Calculated properties

* aqueous half-reaction [Cu(C2H8N2)2(H2O)]²⁺ + e⁻ ⇌ [Cu(C2H8N2)2]⁺ + H2O, ligand, in any protonation state: ethylenediamine: r2SCAN-D4/SMD//B3LYP-D4 with 12 explicit outer waters (remark: the method's mean absolute error on like measurements is 0.30 V) standard reduction potential vs SHE -0.56 V
* aqueous half-reaction [SeO2(OH)2] + 2 H⁺ + 2 e⁻ ⇌ [SeO(OH)2] + H2O: r2SCAN-D4/SMD//B3LYP-D4 with no outer waters (remark: the same calculation in ωB97M-V/SMD missed its lab check; the method's mean absolute error on like measurements is 0.26 V) standard reduction potential vs SHE 1.12 V